Calculated properties

With transition-state theory on r²SCAN+rVV10, we obtain for the reaction C2H5O* + H2 → EtOH + H* at a full inhibitor layer of ethanol (bound by EtOH → C2H5O* + ½ H2; 5.7 per nm²) on bare Ru(0001) (1.57 nm² cell, gas at 10 Pa) (remark: this method missed its lab check on layers' densities and losses; a barrierless path may exist; a higher saddle may lie on the way; includes a rearrangement of the surface; the adsorbed molecule has a nearly broken bond; the loss may only thin the layer) a log10 of the net rate per site in s⁻¹ at 150 °C, for this reaction in the absence of competing ones of -0.9, a log10 of the net rate per site in s⁻¹ at 250 °C, for this reaction in the absence of competing ones of 1.7, a log10 of the net rate per site in s⁻¹ at 350 °C, for this reaction in the absence of competing ones of 3.0 and a log10 of the net rate per site in s⁻¹ at 450 °C, for this reaction in the absence of competing ones of 3.1.